## Cu₂BeGeSe₄ (space group I4̄2m, #121), (001)-oriented surface
r2SCAN meta-GGA results
surface energy: 0.5 J/m2

## SrNb2O3 (space group I4/mmm), (001) surface
r2SCAN meta-GGA results
surface energy: 0.8 J/m2